Simulation summary

rhombohedral BaTiO3 (R3m, rhombohedral), Gd_{Ti} by r2SCAN meta-GGA => gadolinium Bader net charge at a total defect charge of +1 2.13 e, gadolinium Bader net charge at a total defect charge of -1 2.12 e
ordered Ga0.125Al0.875N (Cm, monoclinic), Gd_{Ga}, alloy with an ordered atomic arrangement by r2SCAN meta-GGA => gadolinium Bader net charge at a total defect charge of 0 1.86 e